Simulation summary

We ran r²SCAN on HSE06 geometries on a Pt substitutional (Pt(Ge)) in Ge (at the measured lattice, charge +1, spin 1/2, about C3v symmetry, nucleus: Ge with 4 Ge at 2.45 Å, 6.14 Å from the atom with the most spin, mean of 3 alike) (remark: sensitive to the k-mesh; rough, as it's sensitive to the k-mesh; the isotropic part lacks core polarization) and found that its isotropic hyperfine coupling A_iso of the ⁷³Ge nucleus is -16.9 MHz and its ⁷³Ge anisotropic hf coupling A_aniso (A∥ = A_iso + 2A_aniso) is -1.32 MHz.